Crystal  Symmetry  System  Theory  Remark  Result
β-zirconium monosilicide  -  cobalt dopant on a silicon site, sublattice concentration 1/12  r2SCAN+rVV10  -  near-Fermi-level density of states (DOS, window half-width ≈ 0.4 eV) 0.442 states/eV per atom
barium silver bismuth arsenide Ba₂Ag₄BiAs₃  #115  -  PBEsol  doubtful  near-Fermi-level density of states (DOS, window half-width ≈ 0.4 eV) 0.274 states/eV per atom
Rh-Co compound Rh₇Co₂  #162  -  SOGGA  not the ground state  near-Fermi-level density of states (DOS, window half-width ≈ 0.4 eV) 1.501 states/eV per atom; electron spin polarization in an energy window around E_F -0.27 %; maximum atom-resolved spin moment 1.718 Bohr magnetons
Zr-Au-Ag compound Zr₂AuAg  #99  neutral antisite zirconium on the gold sublattice, 32-atom supercell  r2SCAN+SOC  -  near-Fermi-level density of states (DOS, window half-width ≈ 0.4 eV) 0.641 states/eV per atom
CoPtO4  I41md  -  r²SCAN  -  near-Fermi-level density of states (DOS, window half-width ≈ 0.4 eV) 0.450 states/eV per atom; maximum atom-resolved spin moment 0.290 Bohr magnetons
iron gallium germanide Fe₄GaGe₃  #146  neutral gallium monovacancy, 32-atom supercell  PBEsol  -  near-Fermi-level density of states (DOS, window half-width ≈ 0.4 eV) 0.874 states/eV per atom; electron spin polarization in an energy window around E_F -53.35 %; total spin moment per cell 23.31 Bohr magnetons; maximum atom-resolved spin moment 1.860 Bohr magnetons
Ru-Rh compound RuRh  #164  platinum dopant on a rhodium site (next to 12 Rh), doped with 25% platinum  r²SCAN  -  near-Fermi-level density of states (DOS, window half-width ≈ 0.4 eV) 1.173 states/eV per atom
strontium platinum aluminum germanide Sr₂Pt₃Al₄Ge  #115  indium dopant on a germanium site, sublattice concentration 1/4  MS-PBEl  -  near-Fermi-level density of states (DOS, window half-width ≈ 0.4 eV) 0.475 states/eV per atom
cobalt nickel platinum silicide CoNiPtSi₃  #6  -  PBEsol  -  near-Fermi-level density of states (DOS, window half-width ≈ 0.4 eV) 0.266 states/eV per atom; CoNi₂Si₃–CoPt₂Si₃ mixing energy (P21/m endmembers as reference) 8.806 meV atom⁻¹
strontium copper oxide SrCu₃O₄  #223  neutral fluorine interstitial defect, 32-atom supercell  optB88-vdW  -  near-Fermi-level density of states (DOS, window half-width ≈ 0.4 eV) 0.436 states/eV per atom
Ca6PdAu5  C2/m  Ba substituting for Ca (next to 6 Au and 2 Pd), 1 in 18  BEEF-vdW  -  near-Fermi-level density of states (DOS, window half-width ≈ 0.4 eV) 0.579 states/eV per atom
SnGe6  Imm2  Al substituting for Ge (site 2 of 7), 1 in 24  r²SCAN  -  near-Fermi-level density of states (DOS, window half-width ≈ 0.4 eV) 0.132 states/eV per atom